Simulation summary

[DFT-HSE06] β-Si₃N₄ (P6₃/m, hexagonal), Mg_Si–V_N pair, on N bonded to 3 Si at 1.73 Å on average, magnetization 1 μB per cell at charge 0 and 0 μB per cell at charge -1 (remark: one charge is never the lowest (negative U); from an extrapolated curve; such values missed their lab check): reorganisation energy λ for q = 0, starting at the q = -1 equilibrium geometry = 1.34 eV, HR factor, q = 0, starting at the q = -1 geometry = 36
[DFT-PBEsol] OH-terminated α-cristobalite SiO₂(101) with 4.9 single Si-OH groups per nm², band of the O-H stretch of weakly hydrogen-bonded OH bonded to Si (2 modes per cell) at the reacting site before the step O-H* + SiMe3Cl → O-SiMe2Cl* + CH4, cell covering 1.6 square nanometres: avg. bond length (stretching bonds) = 0.985 Å
[scalar-relativistic Hartree-Fock] single gas-phase pair of neutral Si and P atoms, lowest-energy state found, with respect to the isolated atoms (remark: not checked against measurements): E_int at R = 0.4 Å = 1037.7 eV, E_int at R = 0.45 Å = 785.6 eV, E_int at R = 0.5 Å = 578.7 eV, E_int at R = 0.6 Å = 328.6 eV, E_int at R = 0.7 Å = 199.7 eV, E_int at R = 0.8 Å = 128.6 eV
[r2SCAN+rVV10] AlCl3 adsorbed on bare Cu(111), coverage 1.14 per nm², intact: surface deformation energy = 0.05 eV, distortion energy of the adsorbate, E_dist,ads = 1.00 eV, interaction energy of the deformed adsorbate and surface = -2.67 eV, nonlocal dispersion component of E_ads = -0.47 eV, zero-point energy change upon adsorption (ΔZPE) = 0.00 eV, highest-frequency harmonic mode of the adsorbate = 521 cm^-1
[PBE0-D3(BJ)/SMD//B3LYP-D4 with 12 explicit outer waters] the aqueous equilibrium [TaO(OH)3(H2O)2] + CH2O2 ⇌ [Ta(CHO2)(OH)4(H2O)] + H2O, ligand, in any protonation state: formate (remark: not checked against measurements, and ωB97M-V/SMD's mean absolute error on binding constants is 1.8 log units): logarithm of the equilibrium constant (log_10 K) at 25 °C = 4.2
[rev-vdW-DF2] Mo(CH3C(CH2)(CH3)N)((CH3)3CN) adsorbed on Mo(110) (remark: a ligand is bound by another atom than usual): shortest adsorbate-surface Mo-Mo bond length = 2.40 Å, d_min(C–Mo), adsorbate C to surface Mo = 2.29 Å, d_min(H–Mo), adsorbate H to surface Mo = 2.08 Å, d_min(N–Mo), adsorbate N to surface Mo = 2.07 Å, intra-adsorbate C–H bond length = 1.14 Å, maximum C-C bond length within the adsorbate = 1.55 Å
[B2GP-PLYP-D3(BJ)//ωB97X-D3(BJ)] reaction TaH₂Cl₃(g) → TaH₂Cl₂(g) + Cl(g) (remark: not checked against measurements): bond dissociation energy at 0 K = 4.23 eV
[r2SCAN+rVV10] tetragonal (P42/nmc) HfO₂ doped with Mo on 6.25% of the cation sites and charge-compensating vacancies on 3.12% of the cation sites, zero pressure, one Hf₂₉Mo₂O₆₄ SQS (remark: not checked against measurements; the tetragonal cell is distorted, and is tetragonal only on average): orientationally averaged ε∞ = 4.85